HSE06 on r2SCAN geometries run on GaAs (F4̄3m), As vacancy at the Ga core of the 30° Shockley partial, Burgers vector 1/6⟨112⟩, line along ⟨110⟩, glide plane (111), core structure: glide set, with its core atoms paired along the line, one defect per 16.0 Å of line (remark: the same calculation in r2SCAN missed its lab check in Si; includes the potential of a charged line, which depends on the cell) finished: Eb to the dislocation (q = +1, Eb > 0 attractive) = 1.16 eV, Eb to the dislocation (q = -1, Eb > 0 attractive) = 1.16 eV
HSE06 on r2SCAN geometries run on Si (Fd3̄m), As on Si's site at the Frank partial of interstitial type, Burgers vector 1/3⟨111⟩, line along ⟨110⟩, fault plane (111), core structure: 5/7 ring, with every atom fourfold, one defect per 15.4 Å of line (remark: the same calculation in r2SCAN missed its lab check) finished: binding energy to the dislocation (positive = attractive) at a Fermi level 0.19 eV above the VBM = 0.33 eV, binding energy to the dislocation (positive = attractive) at a Fermi level 0.8 eV above the VBM = 0.33 eV